DFT results

Crystal	System	Method	Remark	Result
La substituting for Ti in amorphous TiN	mean over sites	RPBE on r2SCAN geometries	not checked against measurements; a learned potential made the glass; some hops differ from the host atom's; sites were chosen for an easy hop of the host's atom	vacancy binding energy, E_b, with a neighbouring Ti vacancy (positive if attractive) 1.17 eV; activation energy offset from titanium self-diffusion by vacancy hopping (migration energy difference minus vacancy binding energy) -1.60 eV
Zr substituting for Ti in amorphous Ti47N33O20	mean over sites	PBEsol on r2SCAN geometries	not checked against measurements; a learned potential made the glass; sites were chosen for an easy hop of the host's atom	vacancy binding energy, E_b, with a neighbouring Ti vacancy (positive if attractive) 0.23 eV; migration barrier into a neighboring Ti vacancy 0.90 eV; activation energy offset from titanium self-diffusion by vacancy hopping (migration energy difference minus vacancy binding energy) -0.37 eV
Ge on Ti's site in amorphous Ti35Al15N50	mean over sites	PBEsol on r2SCAN geometries	not checked against measurements; a learned potential made the glass; some hops don't start from their lowest state; only 2 sites gave a value; sites were chosen for an easy hop of the host's atom	vacancy binding energy, E_b, with a neighbouring Ti vacancy (positive if attractive) 0.24 eV; activation energy offset from titanium self-diffusion by vacancy hopping (migration energy difference minus vacancy binding energy) -0.64 eV